{"formula": "ordered Ta0.5Nb0.5VO5", "sg": "Pm", "case": "under uniaxial strain of -1% in the [010] direction", "xc": "PBE", "electron band mass [m_e]": 2.18}
{"formula": "ordered AlP0.25As0.75", "sg": "Amm2", "case": "lattice fixed to that of Ga4PAs3", "xc": "PBE", "electron band mass [m_e]": 0.31}
{"formula": "LaYNb2O8", "sg": "C2", "xc": "PBEsol", "electron band mass [m_e]": 1.30}
{"formula": "clinopyroxene magnesium metagermanate", "case": "under uniaxial strain of +3.6% in the [001] direction, other dimensions fixed", "xc": "LDA", "electron band mass [m_e]": 0.34}
{"formula": "ordered Hf0.5Zr0.5SiO4", "sg": "Pm", "case": "lattice fixed to that of HfZrTi2O8", "xc": "PBE", "remark": "doubtful", "electron band mass [m_e]": 0.82}
{"formula": "ordered Ba0.5Sr0.5TiO3", "sg": "Fm-3m", "case": "+2.4% equibiaxial strain in (001)", "xc": "r2SCAN", "electron band mass [m_e]": 0.66}
{"formula": "AgAuS", "sg": "Fddd", "case": "+2.4% biaxial strain in the (001) plane, other dimensions held", "xc": "PBEsol", "remark": "doubtful: the gap is so narrow that the bands may be inverted", "electron band mass [m_e]": 0.18}
{"formula": "potassium trisulfide (K2S3)", "sg": "Cmc21", "xc": "GLLB-SC", "electron band mass [m_e]": 0.61}
{"formula": "ordered SrHf0.5Ti0.5O3", "sg": "P4/mmm", "case": "at 2.5 gigapascals", "xc": "PBEsol", "remark": "doubtful", "electron band mass [m_e]": 0.64}
{"formula": "Mg4ZnO5", "sg": "R-3m", "xc": "PBEsol", "electron band mass [m_e]": 0.35}
{"formula": "LiAuO", "sg": "Fddd", "xc": "PBE+D3(BJ)", "electron band mass [m_e]": 0.11}
{"formula": "ordered Hf0.75Zr0.25Se2", "case": "nanosheet", "xc": "PBE", "electron band mass [m_e]": 0.33}
{"formula": "ordered InGa0.5Al0.5S3", "sg": "R3", "xc": "PBE", "electron band mass [m_e]": 0.09}
{"formula": "sphalerite-type cadmium telluride", "case": "at 2 gigapascals", "lab value": "CdTe (cubic, F-43m) at ambient pressure: electron mass 0.096 m_e", "xc": "GLLB-SC", "electron band mass [m_e]": 0.09}
{"formula": "Ag6STeCl2", "sg": "C2", "xc": "PBE", "electron band mass [m_e]": 0.13}
{"formula": "ordered Ge1.5Si1.5N4", "sg": "P-6", "xc": "optB88-vdW", "electron band mass [m_e]": 0.36}
{"formula": "Sr2ZrPbO6", "sg": "P4/mmm", "xc": "WC", "electron band mass [m_e]": 0.29}
{"formula": "Ba2ZnTeO6", "sg": "Fm-3m", "xc": "PBEsol", "electron band mass [m_e]": 0.19}
{"formula": "ordered Rb0.5K0.5NbO3", "sg": "P4/mmm", "case": "under uniaxial strain of +0.8% in the [001] direction", "xc": "r2SCAN", "electron band mass [m_e]": 0.42}
{"formula": "lithium orthoantimonate (Li3SbO4)", "sg": "Pmn21", "xc": "LDA", "electron band mass [m_e]": 0.52}
{"formula": "ordered ZrS1.25Se0.75", "case": "nanosheet, +0.8% in-plane biaxial strain", "xc": "GFN1-xTB (tight binding)", "remark": "doubtful", "electron band mass [m_e]": 1.30}
{"formula": "theta-alumina", "case": "-1% equibiaxial strain in (001)", "xc": "PBE", "electron band mass [m_e]": 0.38}
{"formula": "Ga4ScAlN6", "sg": "Cm", "case": "-2.4% uniaxial strain along [001]", "xc": "PBE", "electron band mass [m_e]": 0.21}
{"formula": "HfSnTe2Se2", "sg": "C2", "case": "under uniaxial strain of +1.5% in the [100] direction, other dimensions fixed", "xc": "PBE", "electron band mass [m_e]": 0.59}